Computed values

gaseous GeMe3(dmp), name: (3-dimethylaminopropyl)trimethylgermane | ωB97X-D3(BJ) | widest angle at germanium between Ge–C and Ge–N bonds: 139 °